formula  space group  system  method  remark  theoretical band gap E_g [eV]  expt.
Cs2PbHgCl6  #225  -  MS2  -  1.5  -
AuSnSb  P213  +3% biaxial strain in the (001) plane, other dimensions held  DFT-HSE06  -  0.0  -
Li2Tl2SiS6  #9  -  r2SCANh  -  2.3  -
Zr2NiRu  Pmc21  -  mBEEF  -  0.0  -
silicon ditelluride (SiTe2)  #205  uniaxially strained by +0.8% along [111]  HISS  -  0.0  -
Ni3Sb  #194  -  DFT-PBEsol  -  0.0  -
Gd6CoTe2  P-62m  -3% uniaxial strain along [0001]  DFT-HSE06  doubtful  0.0  -
ordered Hf0.5Ti0.5TaSeTe3  #1  -  HISS  -  0.0  -
ordered Mg0.25Zn0.75Se  #115  constrained to the CdZn3Se4 lattice  BLYP  -  1.3  -
MgSn5Se6  #12  -  DFT-HSE06  -  0.5  -
Pb2TcO4  I4/mmm  -  OFR2  -  0.0  -
cadmium aluminum oxide (CdAl2O4)  #111  -  MS-PBEl  -  2.7  -
Ti2RuNiBi2  #122  -  HSE12s  -  0.5  -
Ca6HfS8  Fm-3m  -1.5% uniaxial strain along [111]  DFT-PBEsol  -  2.0  -
PuOs2  #227  -  DFT-r2SCAN  doubtful  0.0  -
HfZrTa4Mo2C6  Pm  +1.5% biaxial strain in the (010) plane, other dimensions held  HSE12s  -  0.0  -
Fe2B  I4/mcm  -2.4% biaxial strain in the (001) plane  TM  -  0.0  unstrained Fe2B (I4/mcm): band gap = 0 eV (a metal, no gap)
YScGaN3  #44  at 2.5 GPa  LAK  -  1.6  -
V3Ru3Ga2  #160  -  r2SCAN-L  -  0.0  -
MgCo2AsP  Fmm2  I4mm order  HISS  -  0.0  -
ZnIn3AsTe4  #1  ordered, space group P1, 39% unlike pairs  DFT-HSE06  -  1.3  -
HfVSe3Te  P3m1  -  vdW-DF2  -  0.0  -
CaLu2TiP4  #10  -  DFT-HSE06  -  0.0  -
MgIn  #12  -  DFT-HSE06  -  0.0  -